First-principles data

Task: estimate the r2SCAN+rVV10 result for an Al monomer at a close-packed step on W(110) (remark: the slab's magnetism may be an artefact).
Answer: closest W contact distance at the base of the step 2.61 Å, Bader charge at the foot of the step 0.83 e and magnitude of the Hirshfeld spin moment at the step's foot 0.01 Bohr magnetons